First-principles data

r²SCAN+rVV10 gives monoclinic Sr2MgO2Cl2 (C2/m, No. 12) a net moment of 0.0 μB per atom.
GGA-PBE predicts that tetragonal Li4NH (lithium nitride hydride) (I4_1/a, No. 88) has a net moment of 0.0 μB per atom.
r²SCAN predicts that orthorhombic CeFe2C2 (Fddd, No. 70) (remark: the magnetic order is undecided) has a net moment of 0.1 μB per atom.
r²SCAN+rVV10 gives trigonal RaSr2Br6 (P-3m1, No. 164) a net moment of 0.0 μB per atom.